DFT results

Formula; Symmetry; System; Theory; Remark; Result
GaAs; F4̄3m; sheared along [001] on (110), cell otherwise free to relax; r²SCAN; -; d(Ga–As) of the most stretched bond at shear strain γ = 35% 2.907 Å
wurtzite-type GaN with strontium substituted on 16.7% and germanium on 16.7% of the cation sites; -; zero stress, one Ga₃₂Sr₈Ge₈N₄₈ special quasirandom structure (SQS), single-domain; PBEsol; "the same calculation in r2SCAN+rVV10 missed its lab check; linear only in small strains"; "piezoelectric charge constant d31 -1.5 pm/V; piezoelectric charge constant d15 -4.8 pm/V"
the aqueous cleavage of the Si-Si bond of SiH(SiH3)2-SiH3 (a cluster model of silicon) by HO2⁻ (keeping its O-O bond); -; 3 further explicit waters, etchant at 1 mol/L, an alternative to the lowest path found, associative path; ωB97M-V/SMD//B3LYP-D4; this method missed its lab check; free energy of activation ΔG_act (25 °C, max. rise from reactants or any prior minimum) 85.3 kJ/mol
gas-phase dissociation GeCl3(dmae) → GeCl2(dmae) + Cl; -; dmae: 2-dimethylaminoethoxo; ωB97M-V//ωB97X-D3(BJ); not checked against measurements; bond cleavage energy at 0 K 3.58 eV
the gas-phase ligand exchange Ga(CH3)3 + SiH2I2 → Ga(CH3)2I + SiH2ICH3; -; -; transition-state theory with Eckart tunneling on PW6B95-D3(BJ)//ωB97X-D3(BJ); not checked against measurements; "base-10 logarithm of the limiting high-pressure rate constant k∞ in cm³ molecule⁻¹ s⁻¹ at 100 °C -26.9; base-10 logarithm of the limiting high-pressure rate constant k∞ in cm³ molecule⁻¹ s⁻¹ at 200 °C -24.4; base-10 logarithm of the limiting high-pressure rate constant k∞ in cm³ molecule⁻¹ s⁻¹ at 300 °C -22.7; base-10 logarithm of the limiting high-pressure rate constant k∞ in cm³ molecule⁻¹ s⁻¹ at 400 °C -21.5"
wurtzite CdS; P63mc; interstitial Mo; DD-RSH-CAM; -; "nearest-neighbour Mo–S distance, charge state +3 2.57 Å; nearest-neighbour Mo–S distance, charge state +2 2.60 Å; nearest-neighbour Mo–S distance, charge state +1 2.60 Å; nearest-neighbour Mo–S distance, charge state 0 2.45 Å"
reaction cyclo[CH(SiH₂)CHCHCHCH]* → (Cp)* + SiH₂* on Ni/Si-terminated NiSi(111); -; -; rev-vdW-DF2; further bonds break past the saddle; "dTS(Si-C), breaking bond 2.36 Å; TS imaginary mode frequency with a frozen slab (absolute value) 86 cm⁻¹; net atomic Bader charges summed over the adsorbate in the transition state -1.33 e; ZPE correction to Ea,fwd 0.00 eV"
ordered Hf₀.₅Zr₀.₅O₂; Pc; C_O-F_O associate, atomically ordered alloy, global-minimum geometry for each charge state q; r²SCAN; not checked against measurements; "trace of the relaxation volume tensor for q = -2, EF at the VBM 10.1 Å³; relaxation volume ΔV_rel of the -2 charge state, Fermi energy at the conduction band edge 5.9 Å³"
pseudomorphic Ni on Ru(0001); -; -; RPBE; the same calculation in r2SCAN+rVV10 missed its lab check on wetting; "energy per atom to add ML 1, referenced to strain-free bulk metal (negative if wetting) -0.08 eV; per-atom energy of added monolayer 2 with the unstrained bulk metal as zero 0.16 eV; per-atom energy of added monolayer 3 with the unstrained bulk metal as zero 0.15 eV; γ(1 ML/substrate) − γ(bare substrate), with μ_metal = E_bulk -0.20 J/m2; cohesive energy per atom of the first monolayer on the substrate, including film–substrate bonding, vs. free atoms (positive = bound) 4.21 eV; energy change per atom on swapping the first monolayer with the substrate's outermost layer 0.52 eV"
Si; Fd3̄m; under uniaxial strain perpendicular to (100), in-plane lattice parameters fixed; r²SCAN; -; "σ_true at 1.2% tensile strain 2.00 GPa; σ_true at 3% tensile strain 4.92 GPa; σ_true at 6% tensile strain 9.51 GPa; σ_true at 9% tensile strain 13.8 GPa; σ_true at 12% tensile strain 17.6 GPa; σ_true at 15% tensile strain 21.1 GPa"
Si (Fd-3m) with Te on 0.781% of the Si sites (3.9×10²⁰ cm⁻³); -; periodic array of neutral dopants, at the undoped r2SCAN lattice, no spin-orbit coupling; r²SCAN; not checked against measurements; scattering potential of the dopant for conduction electrons (product of cell volume and r.m.s. matrix element, wave vector change 0.58 Å⁻¹, 0.04 eV from the band edge) 29 eV Å³
gaseous molybdenum hexafluoride (MoF6); -; Mo atom (bonded to 6 F), free molecule; PBEsol ΔSCF on r²SCAN+rVV10 geometries; "its lab check passed, but lacked some of these elements; its calibration, in a metal, may not carry over; functionals disagree widely; less sure for a transition metal in a compound"; Mo 3d5/2 BE (vs. E_vac, one-point calibration to experiment) 242.91 eV
near-interfacial V_O in an amorphous ZrO₂/Al₂O₃ bilayer, both layers amorphous; -; interface 2, depth 0.5 Å into a-Al₂O₃, CN(Al) = 2, CN(Zr) = 1; HSE06; "one site in one model; a nearby site is lower; a lower state of another sort isn't counted; a lower structure may be missing; this method missed its lab check"; Hubbard U of the defect level, U_eff, with q = +1 as the middle charge state 0.17 eV
rutile TiO2; P42/mnm; Br on O's site; HSE06; "the host's gap is unsure; this method missed its lab check"; "donor level (+/0) above Ev 3.23 eV; donor level (+/0) below Ec 0.18 eV"
In-Ga-Zn oxide (amorphous, 2:1:1 metal atomic ratio); -; O atom (bonded to 2 In and 2 Zn at 1.89 to 2.19 Å), no defects, quench #4; r²SCAN; "such values missed their lab check; a learned potential made the glass"; "NQCC C_Q for ¹⁷O 1.58 MHz; EFG asymmetry parameter η 0.42"
gaseous Zn(NHtBu)2; -; name: bis(tert-butylamido)zinc; ωB97X-D3(BJ); -; "Zn Hirshfeld charge 0.50 e; Hirshfeld charge on each tert-butylamido ligand -0.25 e"
hydrogenated amorphous silicon carbonitride (SiCN:H) with 39% H (modelled as Si36N22C28H54); -; reaction Si-CH3 + H2S → Si-SH + CH4 of one molecule with one Si-CH3 bond, at one 1.87 Å bond picked for a low transition state, with the attacked Si bonded to 1 N and 3 C, and the leaving C to 3 H and 1 Si at angles of 111°, 111° and 112° to the bond; PBE0-D3(BJ) on r²SCAN+rVV10 geometries; "the glass is a bond-switching model; the highest of 2 saddles; a higher saddle may lie on the way"; calculated Γ-point band gap of the cell at the transition state 5.08 eV
interstitial fluorine at the coincidence boundary between NiAl(110) and the Ta-terminated (0001) surface of WC-type TaN; -; most stable interstitial site, 1.51 nm² per solute atom, 13:20 coincidence of surface unit cells, 16.1° in-plane rotation, strain in TaN of 1.5% and -0.6%; r²SCAN; "not checked against measurements; an idealized interface, with no sites tried inside the TaN"; E_segr vs interstitial solute in bulk NiAl (<0 = bound) -1.49 eV
neutral aqueous hydrolysis of SiH₃-H at the Si–H bond; -; direct pathway with no adduct intermediate, in pure water, 3 extra water molecules treated explicitly; r²SCAN-D4/SMD//B3LYP-D4; this method missed its lab check; "free energy of activation ΔG_act (25 °C, max. rise from reactants or any prior minimum) 110.5 kJ/mol; common logarithm of the transition-state theory (TST) rate per bond per second in pure water at 25 °C -6.6"
clean Si(001)-(2×1) surface with a nearby Sb atom in the nearest equivalent top site without a bond to the reaction site; -; reaction PH3(g) → PH2* + H* (dissociative adsorption) at the two atoms of one dimer (bare Si and bare Si), slab model with a 2.36 nm² lateral cell; r²SCAN+rVV10; "not checked against measurements; the adsorbed state is at another site"; precursor-state adsorption energy before reaction (negative = bound) -1.30 eV
gas-phase reaction Al(CH3CH(CH2)CH3)2F → AlF + CH3CH(CH3)CH2CH2CH(CH3)CH3; -; -; PBE0-D3(BJ); not checked against measurements; "enthalpy of reaction at 298 K 86.2 kJ/mol; ΔrS at 298 K, 1 bar 135 J/(mol K)"
the gas-phase ion-pair formation e⁻ + Sn(NEtMe) → Sn⁻ + NEtMe⁺ (rearranged) + e⁻; -; -; r²SCAN-D4//ωB97X-D3(BJ); not checked against measurements; thermodynamic threshold (T = 0 K) 6.41 eV
crystalline Si₃Ge (P-4m2) with 7.5×10²⁰ cm⁻³ of Bi impurities at 2.08% Si-site occupancy; -; ordered alloy, periodic array of neutral dopants, site beside 2 Si and 2 Ge, at the undoped r2SCAN lattice, site symmetry mm2, no spin-orbit coupling; HSE06 on r²SCAN geometries; "this method missed its lab check; another form is close in energy, and other methods may prefer it; the sampled k-points may miss some valleys"; "electron optical mass in the jellium-doped pure host at equal carrier density 0.428 m0; unscreened plasma energy ħω_p of the undoped host at the same electron density in jellium 1.56 eV"
Ge(100)-(2×1), with one Cl on each dimer atom; -; recoil ejection of GeCl from the surface, kick along the outward normal to the group GeCl as a whole, which has 3 Ge-Ge bonds to the surface and whose Ge lies 2.03 Å below the highest atom, 1.28 nm² cell at 0 K, one trajectory after a recoil of 6.496 eV; r²SCAN molecular dynamics; -; "out-of-plane translational kinetic energy of the GeCl group at time 15.89 fs 5.70 eV; out-of-plane translational kinetic energy of the GeCl group at time 32.88 fs 4.05 eV; out-of-plane translational kinetic energy of the GeCl group at time 52.23 fs 2.80 eV; out-of-plane translational kinetic energy of the GeCl group at time 79.9 fs 2.14 eV; out-of-plane translational kinetic energy of the GeCl group at time 106.51 fs 1.71 eV; out-of-plane translational kinetic energy of the GeCl group at time 133.06 fs 1.33 eV"
isolated system of one neutral aluminum atom and one neutral cobalt atom; -; lowest electronic state found, relative to the separated-atom limit; scalar-relativistic MP2; not checked against measurements; "interaction energy at a separation of 0.15 Å 11780.8 eV; interaction energy at a separation of 0.2 Å 6740.6 eV; interaction energy at a separation of 0.25 Å 4306.0 eV; interaction energy at a separation of 0.3 Å 2826.0 eV; interaction energy at a separation of 0.35 Å 1901.1 eV; interaction energy at a separation of 0.4 Å 1323.5 eV"
In-Ga-Zn oxide (amorphous, 1:3:2 metal atomic ratio); -; "O atom (bonded to 1 Ga and 2 Zn; 3.78 Å from the defect) at an O vacancy holding one H (charge +1; as H on metal; the missing O was bonded to 2 Ga and 1 Zn; nearest metals Ga at 2.0 Å, Ga at 2.0 Å, Zn at 2.9 Å, Ga at 3.2 Å and Ga at 3.3 Å)"; r²SCAN; "such values missed their lab check; a learned potential made the glass"; "NQCC C_Q for ¹⁷O 5.14 MHz; EFG asymmetry parameter η 0.41"
Al₂O₃/SiO₂/Si(001); -; "Al atom (bonded to 5 O at 1.77 to 2.05 Å; 3.2 Å into the amorphous Al2O3 from the SiO2/Al2O3 interface nearest the channel's lower face) in a stack"; HSE06 ΔSCF; "atoms' shifts narrowly missed their lab check; one small model of the interface; the frozen core made Al's shifts 12% off in test molecules"; Al 2p binding energy shift relative to the average inside the amorphous Al₂O₃ 0.44 eV
β-Si3N4(0001) with 6.0 NH2 and 6.0 NH per nm²; -; "N atom (in AlCl2H5HfN3; bonded to 2 H, Al and Hf) of the adsorbed product of the step Hf-N-H* + AlCl3 → Hf-N-AlCl2* + HCl (earlier: HfCl4 binds at N-H and loses Cl as HCl, then NH3 replaces the grafted group's Cl with NH2, releasing HCl (three times)), coverage 0.67 per nm²"; r²SCAN ΔSCF on r²SCAN+rVV10 geometries; "not checked against measurements; the product may have lower forms"; "N 1s BE shift from N with 3 bonded H neighbors in NH₃ vapor -3.41 eV; N 1s XPS shift due to initial-state effects, relative to N with 3 bonded H neighbors in NH₃ vapor -1.02 eV; N 1s final-state shift (screening part only) vs. N bonded to 3 H in NH₃(g) -2.39 eV"
Si₀.₅Ge₀.₅(100)-(2×1) slab with one H adsorbed on each atom of the surface dimers; -; reaction Si-H* + AsH3 → Si-AsH2* + H2, 1.22 nm² supercell, gas pressure 10 Pa; transition-state theory on r²SCAN+rVV10; "this method missed its lab check on sticking probabilities; one random arrangement of the alloy; with estimated vibrations"; "log10 of the prefactor of the reaction from the adsorbed state in s⁻¹ at 250 °C 11.9; log10 of the rate constant from the adsorbed state in s⁻¹ at 250 °C -6.9"
In-Ga-Zn oxide (amorphous, 3:1:2 metal atomic ratio); -; "O atom (bonded to 2 In and 2 Zn; 3.43 Å from the defect) at interstitial H (charge -1; as a hydroxyl; nearest metals Ga at 2.4 Å, In at 2.6 Å, In at 2.7 Å, Zn at 3.3 Å and In at 3.6 Å)"; r²SCAN; "not checked against measurements; a learned potential made the glass; it may ionize in a larger cell; metals trap two of the electrons, and in HSE06 such forms are almost never as stable as charge +1; without the cell's charged background, about 0.2 eV higher per unit of positive charge; with the core hole its sign may differ"; "initial-state ΔBE(O 1s) vs. the O mean in the defect-free film 0.04 eV; ΔEB(O 1s, initial state) with respect to the same site in the defect-free cell 0.05 eV"
N vacancy near the interface of Si₃N₄ on polar Al₀.₂₅Ga₀.₇₅N surfaces; -; 3.4 Å into the amorphous Si3N4 from interface 1, the metal face, (0001), of Al0.25Ga0.75N against Si3N4, at a site bonded to 3 Si; HSE06; "one site in one model; includes a wider rearrangement of the stack; this method missed its lab check"; "Fermi level position above the Al₀.₂₅Ga₀.₇₅N VBM where the stable charge state changes between +1 and 0 2.90 eV; Ec − E(+1/0), Al₀.₂₅Ga₀.₇₅N 0.82 eV; defect level (+1/0) above EV of a-Si₃N₄ 2.30 eV; E_CBM(a-Si₃N₄) − ε(+1/0) 2.14 eV; Fermi level position above the Al₀.₂₅Ga₀.₇₅N VBM where the stable charge state changes between 0 and -1 2.97 eV; Ec − E(0/-1), Al₀.₂₅Ga₀.₇₅N 0.75 eV"
adsorbed CH₃NH₂ on Si-terminated TaSi₂(101̄2); -; -; optB88-vdW//rev-vdW-DF2; the same calculation in rev-vdW-DF2 missed its lab check on binding energies; "harmonic-oscillator adsorption free energy at 10 Pa, 200 °C 0.25 eV; harmonic-oscillator adsorption free energy at 10 Pa, 300 °C 0.50 eV; harmonic-oscillator adsorption free energy at 10 Pa, 400 °C 0.75 eV"